DFT results

formula	symmetry	functional	energy of the next band above the CBM at the same k-point, relative to the CBM [eV]	closest approach in energy of the top valence band to the next lower band around the VBM [eV]	m_h* along the lightest direction [m_e]	depth of the highest opposite-spin valence state below the valence band maximum [eV]	vertical energy spacing from the valence band edge to the next band below [eV]
orthorhombic InZnCdOF5	No. 29	r2SCAN+rVV10	1.03	0.00	0.57	0.00	0.00